When Pd<sub>4</sub>Cu<sub>3</sub>In<sub>2</sub> (C2/m) is calculated with MACE-MPA-0 (machine-learned potential), the bulk elastic modulus is 123 GPa.
When BaPtGa<sub>2</sub>(11-20) surface (R-3m) (4.3-Å-thick slab) is calculated with HISS+SOC, the D(E) averaged from about 0.2 eV below to about 0.2 eV above E<sub>F</sub> is 0.463 states/eV per atom.
When Co3Si2Ge (P-3m1) is calculated with r2SCAN, the bulk elastic modulus is 208 GPa.
When a two-dimensional (2D) nanosheet of Nb<sub>2</sub>Mo<sub>3</sub>S<sub>7</sub>Se<sub>3</sub> (Cm) (1-layer) is calculated with r2SCAN+rVV10, the computed minimum direct band gap is 0.373 eV.